Relaxed structures from a DFT study of the step O-H* + Hf(NMe2)4 → O-Hf(NMe2)3* + HNMe2 on AlN(10-10), with one OH on each top Al and one H on each top N

They can include metastable forms, forms that only their symmetry keeps from distorting, and reference structures, such as a clean host or a free molecule. Many lattices were held, and may come from another functional. Learned potentials proposed many of the starting structures, and made any amorphous part.

A slab (48 Al, 6 C, 41 H, 1 Hf, 51 N and 12 O atoms), relaxed in r2SCAN+rVV10 with the first 66 atoms held:
159
Lattice="10.556 0 0 -4.6852 8.7729 0 0 0 28" pbc="T T F"
H 3.759 1.331 4.75
H -1.322 4.256 4.75
H 4.154 7.18 4.75
H 6.495 2.793 4.751
H 1.415 5.717 4.751
H -3.665 8.642 4.751
O 1.744 0.235 5.271
O 4.482 1.697 5.271
O 7.219 3.159 5.271
O -0.599 4.622 5.271
O 2.139 6.083 5.271
O 4.877 7.546 5.271
H 8.129 1.276 6.045
H 0.311 2.738 6.045
H 3.048 4.2 6.045
H 5.787 5.662 6.045
H -2.032 7.125 6.045
H 0.706 8.587 6.045
Al 1.382 0.71 6.9
Al 4.12 2.172 6.9
Al 6.857 3.634 6.9
Al -0.961 5.096 6.9
Al 1.777 6.558 6.9
Al 4.515 8.02 6.9
N 8.305 0.917 6.991
N 0.487 2.38 6.991
N 3.225 3.842 6.991
N 5.963 5.304 6.991
N -1.856 6.766 6.991
N 0.882 8.228 6.991
Al 6.636 0.75 7.838
N 3.014 0.944 7.822
Al -1.182 2.212 7.838
N 5.751 2.406 7.822
Al 1.556 3.675 7.838
N 8.489 3.868 7.822
Al 4.293 5.137 7.838
N 0.671 5.33 7.822
Al -3.525 6.599 7.838
N 3.409 6.792 7.822
Al -0.787 8.061 7.838
N -4.409 8.254 7.822
N 6.924 0.212 9.618
Al 2.738 1.462 9.611
N -0.894 1.675 9.618
Al 5.475 2.924 9.611
N 1.844 3.137 9.618
Al -2.343 4.386 9.611
N 4.582 4.599 9.618
Al 0.395 5.848 9.611
N -3.237 6.061 9.618
Al 3.133 7.31 9.611
N -0.499 7.523 9.618
Al -4.685 8.772 9.611
Al 5.278 0 10.518
N 1.645 0.212 10.512
Al 8.015 1.463 10.518
N 4.383 1.674 10.512
Al 0.197 2.925 10.518
N 7.121 3.137 10.512
Al 2.935 4.387 10.518
N -0.697 4.599 10.512
Al 5.673 5.849 10.518
N 2.041 6.061 10.512
Al -2.145 7.311 10.518
N 4.778 7.523 10.512
Al 1.365 0.73 12.301
N 8.295 0.943 12.304
Al 4.105 2.194 12.301
N 0.472 2.405 12.307
Al 6.844 3.658 12.301
N 3.211 3.867 12.308
Al -0.974 5.117 12.302
N 5.952 5.333 12.308
Al 1.764 6.579 12.302
N -1.869 6.79 12.306
Al 4.502 8.041 12.304
N 0.872 8.254 12.301
Al 6.649 0.731 13.197
N 3.012 0.943 13.197
Al 9.383 2.193 13.207
N 5.753 2.404 13.196
Al 1.564 3.653 13.208
N -2.067 3.868 13.204
Al 4.304 5.119 13.204
N 0.674 5.328 13.2
Al -3.511 6.58 13.215
N 3.408 6.792 13.205
Al -0.776 8.043 13.195
N 6.147 8.253 13.206
Al -0.008 0.019 14.987
N 6.926 0.211 14.982
Al 2.719 1.479 14.977
N 9.656 1.672 14.995
Al 5.461 2.949 14.973
N 1.833 3.132 14.997
Al -2.353 4.411 14.984
N 4.583 4.604 14.986
Al 0.389 5.868 14.98
N -3.231 6.068 15.01
Al 3.12 7.325 14.988
N -0.487 7.526 14.97
N 1.662 0.183 15.833
N 4.393 1.651 15.808
N 7.132 3.114 15.824
N -0.682 4.577 15.825
N 2.055 6.03 15.841
N 4.792 7.5 15.833
Al 8.018 1.443 15.902
Al 0.196 2.902 15.92
Al 2.948 4.355 15.909
Al 5.681 5.828 15.918
Al -2.107 7.292 15.934
Al 0.595 8.764 15.868
H 1.474 0.534 16.782
H 4.196 1.987 16.761
H 6.927 3.449 16.775
H -0.861 4.941 16.77
H 1.859 6.31 16.813
H 4.589 7.834 16.783
O 8.134 0.855 17.539
O 0.298 2.301 17.544
O 3.18 3.749 17.514
O 5.81 5.233 17.542
O -1.673 6.853 17.53
O 0.895 8.324 17.541
H 1.722 8.726 17.866
H 3.897 4.153 18.021
H 8.824 1.246 18.089
H 0.909 2.714 18.164
H 6.395 5.634 18.191
H 3.198 6.054 18.961
Hf -0.568 7.351 19.105
H 4.989 2.287 19.242
H -2.459 4.921 19.179
H 2.612 7.689 19.302
H 2.522 1.984 19.447
N 1.125 6.182 19.445
H 1.732 4.163 19.555
C 2.493 6.638 19.581
N 3.983 0.501 19.81
H 6.036 0.98 19.83
H -0.002 4.439 19.832
H 1.885 0.392 19.932
C 5.058 1.453 19.966
C 0.997 4.849 20.007
C 2.698 1.108 20.094
C -2.591 5.256 20.215
H 6.882 5.394 20.397
N -1.84 6.463 20.463
H 2.848 6.546 20.622
H -2.275 4.423 20.867
H 5.056 1.906 20.971
H 2.627 1.458 21.138
H 1.171 4.837 21.097
C -1.974 6.873 21.845
H -1.405 7.788 22.031
H -3.027 7.07 22.111
H -1.609 6.099 22.541

A slab (48 Al, 6 C, 41 H, 1 Hf, 51 N and 12 O atoms), relaxed in rev-vdW-DF2 with the first 66 atoms held:
159
Lattice="10.556 0 0 -4.6852 8.7729 0 0 0 28" pbc="T T F"
H 3.759 1.331 4.75
H -1.322 4.256 4.75
H 4.154 7.18 4.75
H 6.495 2.793 4.751
H 1.415 5.717 4.751
H -3.665 8.642 4.751
O 1.744 0.235 5.271
O 4.482 1.697 5.271
O 7.219 3.159 5.271
O -0.599 4.622 5.271
O 2.139 6.083 5.271
O 4.877 7.546 5.271
H 8.129 1.276 6.045
H 0.311 2.738 6.045
H 3.048 4.2 6.045
H 5.787 5.662 6.045
H -2.032 7.125 6.045
H 0.706 8.587 6.045
Al 1.382 0.71 6.9
Al 4.12 2.172 6.9
Al 6.857 3.634 6.9
Al -0.961 5.096 6.9
Al 1.777 6.558 6.9
Al 4.515 8.02 6.9
N 8.305 0.917 6.991
N 0.487 2.38 6.991
N 3.225 3.842 6.991
N 5.963 5.304 6.991
N -1.856 6.766 6.991
N 0.882 8.228 6.991
Al 6.636 0.75 7.838
N 3.014 0.944 7.822
Al -1.182 2.212 7.838
N 5.751 2.406 7.822
Al 1.556 3.675 7.838
N 8.489 3.868 7.822
Al 4.293 5.137 7.838
N 0.671 5.33 7.822
Al -3.525 6.599 7.838
N 3.409 6.792 7.822
Al -0.787 8.061 7.838
N -4.409 8.254 7.822
N 6.924 0.212 9.618
Al 2.738 1.462 9.611
N -0.894 1.675 9.618
Al 5.475 2.924 9.611
N 1.844 3.137 9.618
Al -2.343 4.386 9.611
N 4.582 4.599 9.618
Al 0.395 5.848 9.611
N -3.237 6.061 9.618
Al 3.133 7.31 9.611
N -0.499 7.523 9.618
Al -4.685 8.772 9.611
Al 5.278 0 10.518
N 1.645 0.212 10.512
Al 8.015 1.463 10.518
N 4.383 1.674 10.512
Al 0.197 2.925 10.518
N 7.121 3.137 10.512
Al 2.935 4.387 10.518
N -0.697 4.599 10.512
Al 5.673 5.849 10.518
N 2.041 6.061 10.512
Al -2.145 7.311 10.518
N 4.778 7.523 10.512
Al 1.367 0.728 12.315
N 8.295 0.945 12.317
Al 4.106 2.192 12.314
N 0.472 2.406 12.319
Al 6.846 3.655 12.315
N 3.211 3.869 12.32
Al -0.972 5.115 12.317
N 5.953 5.335 12.321
Al 1.765 6.577 12.315
N -1.869 6.792 12.319
Al 4.503 8.039 12.318
N 0.871 8.255 12.313
Al 6.65 0.727 13.225
N 3.011 0.944 13.226
Al -1.17 2.19 13.234
N 5.753 2.405 13.224
Al 1.567 3.65 13.237
N -2.067 3.87 13.233
Al 4.306 5.117 13.23
N 0.674 5.329 13.229
Al -3.508 6.577 13.244
N 3.407 6.793 13.232
Al -0.774 8.04 13.225
N -4.409 8.254 13.234
Al -0.006 0.015 15.025
N 6.925 0.214 15.022
Al 2.722 1.474 15.017
N 9.656 1.674 15.033
Al 5.464 2.945 15.01
N 1.832 3.133 15.039
Al -2.35 4.408 15.024
N 4.583 4.607 15.023
Al 0.391 5.865 15.02
Al 3.122 7.321 15.026
N -0.489 7.53 15.013
N -3.231 6.071 15.053
N 1.66 0.184 15.895
N 4.393 1.653 15.868
N 7.131 3.116 15.882
N -0.683 4.579 15.885
N 2.054 6.031 15.9
N 4.79 7.501 15.892
Al 0.597 8.762 15.932
Al 8.019 1.441 15.956
Al 0.196 2.9 15.978
Al 2.951 4.353 15.965
Al 5.682 5.826 15.973
Al -2.104 7.29 15.998
H 1.457 0.555 16.844
H 4.183 2.016 16.82
H 6.914 3.468 16.835
H -0.873 4.968 16.83
H 4.577 7.856 16.843
H 1.852 6.331 16.874
O 8.15 0.837 17.605
O 0.291 2.272 17.61
O 3.203 3.734 17.579
O 5.81 5.206 17.606
O -1.656 6.833 17.601
O 0.917 8.313 17.614
H 1.755 8.727 17.936
H 8.858 1.239 18.145
H 3.938 4.153 18.069
H 0.895 2.693 18.246
H 6.387 5.621 18.268
H 3.219 6.043 19.11
Hf -0.563 7.342 19.198
H -2.468 4.905 19.268
H 5.018 2.295 19.381
H 2.622 7.692 19.431
H 2.528 1.989 19.515
N 1.131 6.176 19.571
H 1.736 4.143 19.651
C 2.501 6.636 19.721
N 3.988 0.498 19.91
H -0.008 4.425 19.949
H 1.878 0.383 19.989
H 6.053 0.966 19.981
C 5.067 1.446 20.102
C 1.002 4.833 20.12
C 2.693 1.106 20.168
C -2.6 5.244 20.312
H 6.865 5.379 20.501
N -1.849 6.456 20.56
H 2.845 6.552 20.776
H -2.278 4.404 20.969
H 5.045 1.889 21.12
H 2.602 1.458 21.219
H 1.189 4.807 21.217
C -1.977 6.864 21.948
H -1.406 7.786 22.135
H -3.038 7.056 22.223
H -1.602 6.083 22.644

A slab (48 Al, 6 C, 41 H, 1 Hf, 51 N and 12 O atoms), relaxed in PBEsol with the first 66 atoms held:
159
Lattice="10.556 0 0 -4.6852 8.7729 0 0 0 28" pbc="T T F"
H 3.759 1.331 4.75
H -1.322 4.256 4.75
H 4.154 7.18 4.75
H 6.495 2.793 4.751
H 1.415 5.717 4.751
H -3.665 8.642 4.751
O 1.744 0.235 5.271
O 4.482 1.697 5.271
O 7.219 3.159 5.271
O -0.599 4.622 5.271
O 2.139 6.083 5.271
O 4.877 7.546 5.271
H 8.129 1.276 6.045
H 0.311 2.738 6.045
H 3.048 4.2 6.045
H 5.787 5.662 6.045
H -2.032 7.125 6.045
H 0.706 8.587 6.045
Al 1.382 0.71 6.9
Al 4.12 2.172 6.9
Al 6.857 3.634 6.9
Al -0.961 5.096 6.9
Al 1.777 6.558 6.9
Al 4.515 8.02 6.9
N 8.305 0.917 6.991
N 0.487 2.38 6.991
N 3.225 3.842 6.991
N 5.963 5.304 6.991
N -1.856 6.766 6.991
N 0.882 8.228 6.991
Al 6.636 0.75 7.838
N 3.014 0.944 7.822
Al -1.182 2.212 7.838
N 5.751 2.406 7.822
Al 1.556 3.675 7.838
N 8.489 3.868 7.822
Al 4.293 5.137 7.838
N 0.671 5.33 7.822
Al -3.525 6.599 7.838
N 3.409 6.792 7.822
Al -0.787 8.061 7.838
N -4.409 8.254 7.822
N 6.924 0.212 9.618
Al 2.738 1.462 9.611
N -0.894 1.675 9.618
Al 5.475 2.924 9.611
N 1.844 3.137 9.618
Al -2.343 4.386 9.611
N 4.582 4.599 9.618
Al 0.395 5.848 9.611
N -3.237 6.061 9.618
Al 3.133 7.31 9.611
N -0.499 7.523 9.618
Al -4.685 8.772 9.611
Al 5.278 0 10.518
N 1.645 0.212 10.512
Al 8.015 1.463 10.518
N 4.383 1.674 10.512
Al 0.197 2.925 10.518
N 7.121 3.137 10.512
Al 2.935 4.387 10.518
N -0.697 4.599 10.512
Al 5.673 5.849 10.518
N 2.041 6.061 10.512
Al -2.145 7.311 10.518
N 4.778 7.523 10.512
Al 1.366 0.728 12.309
N 8.295 0.944 12.311
Al 4.105 2.192 12.308
N 0.472 2.406 12.315
Al 6.846 3.656 12.309
N 3.21 3.868 12.315
Al -0.972 5.116 12.312
N 5.954 5.335 12.315
Al 1.764 6.577 12.309
N -1.869 6.792 12.315
Al 4.503 8.039 12.312
N 0.87 8.254 12.307
Al 6.649 0.727 13.212
N 3.01 0.945 13.213
Al 9.384 2.191 13.223
N 5.754 2.404 13.209
Al 1.566 3.65 13.228
N -2.067 3.871 13.222
Al 4.306 5.118 13.215
N 0.674 5.328 13.219
Al -3.508 6.577 13.236
N 3.407 6.793 13.219
Al -0.774 8.042 13.214
N 6.147 8.252 13.222
Al -0.006 0.014 15.009
N 6.922 0.213 15.004
Al 2.721 1.474 15.001
N 9.654 1.674 15.017
Al 5.462 2.945 14.99
N 1.83 3.134 15.029
Al -2.351 4.408 15.009
N 4.584 4.608 15
Al 0.39 5.867 15.005
N -3.23 6.073 15.044
Al 3.121 7.32 15.008
N -0.487 7.532 14.998
N 4.39 1.657 15.848
N 1.658 0.186 15.876
Al 8.016 1.441 15.929
N 7.129 3.115 15.862
Al 2.954 4.354 15.942
N -0.685 4.582 15.871
Al 5.677 5.826 15.949
N 2.054 6.031 15.88
N 4.789 7.501 15.872
Al 0.596 8.766 15.914
Al 0.192 2.901 15.957
Al -2.101 7.295 15.98
H 1.444 0.573 16.817
H 4.173 2.045 16.792
H 6.9 3.48 16.808
H -0.878 4.991 16.809
H 4.561 7.875 16.815
H 1.851 6.341 16.853
O 3.26 3.751 17.549
O 8.158 0.816 17.566
O 0.286 2.247 17.576
O 5.79 5.169 17.568
O -1.627 6.848 17.576
O 0.936 8.322 17.591
H 1.787 8.731 17.892
H 4.042 4.179 17.963
H 8.878 1.223 18.089
H 0.862 2.676 18.235
H 6.348 5.567 18.258
H 3.191 6.011 19.08
H -2.533 5.017 19.195
Hf -0.542 7.372 19.166
H 2.629 7.681 19.385
H 5.081 2.309 19.51
H 2.604 2.044 19.585
H 1.662 4.144 19.553
N 1.121 6.193 19.563
C 2.491 6.628 19.691
N 4.027 0.504 19.917
H 1.923 0.433 20.02
H 6.102 0.912 19.97
H -0.055 4.484 19.984
C 0.982 4.851 20.085
C 2.759 1.132 20.207
C 5.128 1.402 20.157
C -2.646 5.341 20.247
H 6.824 5.509 20.454
N -1.856 6.514 20.507
H 2.849 6.552 20.744
H -2.351 4.475 20.886
H 5.144 1.763 21.21
H 1.248 4.791 21.166
H 2.689 1.454 21.271
C -1.976 6.914 21.889
H -1.39 7.83 22.081
H -3.035 7.122 22.167
H -1.614 6.125 22.587
